crystal & symmetry & case & method & remark & smallest-magnitude principal component of A(²⁷Al) [MHz] & principal ²⁷Al hyperfine coupling of second-largest magnitude [MHz] & largest-magnitude principal value of the ²⁷Al hyperfine tensor [MHz] \\
\hline
w-AlN & - & defect pair of a C dopant on a N site and a C dopant on a N site, charge -1, spin 1/2, about Cs symmetry, nucleus: Al with 3 N at 1.89 to 1.92 Å and 1 C at 1.92 Å, 1.92 Å from the atom with the most spin, mean of 2 alike & HSE06 hybrid DFT & the isotropic part lacks core polarization & 4.43 & 4.98 & 18.8 \\
alpha-Al2O3 & R-3c, No. 167 & defect pair of a Cl dopant on an O site and a C dopant on an O site, charge 0, spin 1/2, about C1 symmetry, nucleus: Al with 3 O at 1.76 to 1.87 Å, 1 C at 1.97 Å and 1 Cl at 2.19 Å, 1.97 Å from the atom with the most spin & HSE06 hybrid DFT & the isotropic part lacks core polarization & 32.5 & 32.8 & 47.7 \\